{"formula": "cementite-type Pd3P", "case": "(010) surface plane, 7.4 Å thick film", "xc": "PBEsol", "DOS near EF (about ±0.2 eV) [states/eV per atom]": 0.368}
{"formula": "NbBiCl", "sg": "P3m1", "xc": "PBEsol", "DOS near EF (about ±0.2 eV) [states/eV per atom]": 0.562, "mean Fermi velocity ⟨vF⟩ [10⁵ m/s]": 4.304}
{"formula": "FeB-type TiSi", "case": "(010) surface plane, 3.6 Å thick film", "xc": "LDA", "DOS near EF (about ±0.2 eV) [states/eV per atom]": 0.921}
{"formula": "Co2Pd", "case": "slab cut parallel to the (110) plane, film thickness ~7 Å, {100}-oriented with respect to the parent cubic axes, Cu in place of the outermost Pd", "xc": "PBE", "DOS near EF (about ±0.2 eV) [states/eV per atom]": 0.911, "DOS spin polarization near EF [%]": -66.75, "maximum site-projected spin moment [μB]": 1.889}